DFT results

When Ba3Rh4Sb4 [Immm] is calculated with r²SCAN+rVV10, the formation energy is -0.79 eV atom⁻¹. We ran DFT (r2SCAN) on SrCu(CO3)2 [P-1] and found that its formation energy is -1.79 eV atom⁻¹. When BaAuAl [P4/nmm] is calculated with DFT (r2SCAN), the formation energy is -0.62 eV atom⁻¹. We ran DFT (r2SCAN) on Li4PmHo3Se8 [R-3m] and found that its formation energy is -1.95 eV atom⁻¹. When La6Sb2AsSe3 [C2/m] is calculated with r²SCAN+rVV10, the formation energy is -1.96 eV atom⁻¹. We ran DFT (r2SCAN) on V5W4Zn [P4/mmm] and found that its formation energy is -0.05 eV atom⁻¹. When Ba7Ga4Ge9 [Fmm2] is calculated with DFT (r2SCAN), the formation energy is -0.65 eV atom⁻¹. When SrCuHg2F8 [P-1] is calculated with r²SCAN+U, the formation energy is -2.31 eV atom⁻¹.